LAK run on orthorhombic Pb3Sn2S4Se (Imm2), neutral V_Sn defect (site 2 of 2), pure-element reservoirs, 30-atom supercell (remark: doubtful: it includes the strain energy of another functional's geometry) finished: formation energy = 0.46 eV
rev-vdW-DF2 run on monoclinic lutetium bismuth oxide LuBiO4 (P2/c), (010) face, 10.8 Å thick layer (remark: doubtful: the cells may differ in a second way, such as a distortion that only some of them made, so their differences needn't come from the stated change) finished: CBM depth below vacuum = 6.26 eV
PBEsol run on 1T-PdSe2, Sn_Pd defect, 1 out of 9 finished: density of states within about 0.4 eV of the Fermi energy = 0.390 states/eV per atom
HSE06 run on monoclinic cobalt hafnium silicide Co2Hf3Si4 (C2/m) (remark: doubtful: it includes the strain energy of another functional's geometry) finished: formation energy per atom = -0.67 eV per atom
PBEsol run on tetragonal manganese rhodium selenide MnRh5Se8 (I-4m2) finished: density of states within about 0.4 eV of the Fermi energy = 0.513 states/eV per atom, near-EF spin polarization = 7.25 %, largest atomic spin magnetic moment = 3.231 μ_B
MACE-MPA-0 (machine-learned potential) run on anti-CdI2-type Ta2C finished: elastic constant C44 = 105.1 GPa, Poisson's ratio νH in the Hill approximation = 0.308, vL (polycrystal) = 5.597 km s⁻¹, transverse wave speed cT in a polycrystalline solid = 2.948 km s⁻¹, Debye temperature from elastic wave velocities = 408.9 K
HISS run on hexagonal Ca-Pd compound CaPd12 (P6/mmm), Co_Pd defect (10-fold site), 1 out of 36 finished: density of states within about 0.4 eV of the Fermi energy = 0.423 states/eV per atom, near-EF spin polarization = -52.25 %, largest atomic spin magnetic moment = 2.610 μ_B
PBEsol run on hexagonal ZrO (P-62m), (10-11) surface, 7.8 Å film finished: E_vac − EF = 3.26 eV